Computed values

When C substituting for O paired with N substituting for O in alpha-quartz silica (space group P3221) is calculated with PBE0 (remark: C_O–N_O(-1) has rearranged away from the named sites; C_O–N_O(-1) may not be converged; C_O–N_O(-3) may not be converged), the ε(-/3-) − Ev is 7.00 eV.
When Tm substituting for Al in BeAl2SiN4 (space group I-42m) is calculated with r2SCAN with HSE06 band edges (remark: 4f levels left out), the ε(+/0) − Ev is 0.83 eV and the Ec − ε(+/0) is 3.86 eV.
When a disordered solid solution of Ni3Ge0.5Fe0.5 (space group Pm-3m) is calculated with DFT (r2SCAN), the V/N is 11.0 Å³ per atom.
We ran RPA+ on HSE06's orbitals on interstitial He (He_i) diffusion in disilicon dinitride oxide (orthorhombic, neutral charge state) (remark: this method missed its lab check) and found that its migration barrier along [0 0 1] is 0.24 eV.
When the (114) surface of TbBi2O4Br (space group P4/mmm) (ending in BiO2 over TbBr, from the bulk band edges) is calculated with hybrid DFT (HSE06) (remark: 4f levels left out), the E_vac − E_CBM is 3.79 eV.
We ran PBE0 on Ca substituting for Hf paired with Sr substituting for Hf in monoclinic hafnia (space group P21/c) (remark: the host may rearrange around Ca_Hf–Sr_Hf(-1); the host may rearrange around Ca_Hf(0)) and found that its E_bind for (Ca_Hf–Sr_Hf)^- formed from Ca_Hf^0 + Sr_Hf^- (positive means attraction) is 1.15 eV.
When a (10-10) slab of SrZnNiF6 (space group P-31c) (terminated by 4 F over ZnNi, from the bulk band edges) is calculated with hybrid DFT (HSE06), the E_vac − E_CBM is 1.90 eV.
We ran DFT (r2SCAN) on a (101) slab of CaZnSbF (space group P4/nmm) (terminated by Sb over ZnF) and found that its surface energy σ is 0.54 J/m^2.
When the Se self-interstitial in chalcopyrite silver aluminium selenide (in the growth that favours it most) is calculated with r2SCAN with HSE06 band edges (remark: further charges may be stable), the E_form at the VBM (q = +2) is 1.36 eV, the E_form at the VBM (q = +1) is 1.29 eV, the E_form at the VBM (q = 0) is 1.76 eV, the E_form at the VBM (q = -1) is 3.85 eV and the E_form at the VBM (q = -2) is 5.87 eV.
When vanadium substituting for Zn in ordered ZnTe0.5Se0.5 (space group P3m1) (site 1b at 1/3 2/3 0.47, in the growth that favours it most) is calculated with r2SCAN+rVV10 with HSE06 band edges, the defect formation energy at mid-gap is 1.34 eV.
We ran r2SCAN+rVV10 with HSE06 band edges on the Cl self-interstitial in tungsten(VI) dichloride dioxide (space group Pmc21) (remark: further charges may be stable) and found that its ε(+/0) − Ev is 2.04 eV, its Ec − ε(+/0) is 1.15 eV, its ε(0/-) − Ev is 2.89 eV and its Ec − ε(0/-) is 0.31 eV.
When a (10-10) slab of CaLa2Se3 (space group P-3m1) (terminated by Se (out of LaSe) over La (out of LaSe) and CaSe) is calculated with r2SCAN+rVV10, the surface energy σ is 1.14 J/m^2.
When a (101) slab of Zn3SeS2 (space group Cc) (terminated by Zn3SeS2 over Zn3SeS2, from the bulk band edges) is calculated with DFT (r2SCAN), the E_vac − E_VBM is 6.17 eV.
When BaLa2PdO5 (space group P4/mbm) is calculated with DFT (r2SCAN), the energy above the ground-state hull is 0.0 meV/atom, the E_coh is 6.03 eV per atom and the density is 7.09 g/cm^3.
We ran hybrid DFT (HSE06) on a (010) slab of AuV2S4 (space group Imm2) (terminated by Au over 2 S, from the bulk band edges) and found that its E_vac − E_CBM is 4.12 eV.
When Tb on Pt's site in PtOF2 (space group Pca21) (in equilibrium with the phases into which the crystal would decompose) is calculated with r2SCAN+rVV10 with HSE06 band edges (remark: further charges may be stable), the defect formation energy at mid-gap is 3.45 eV.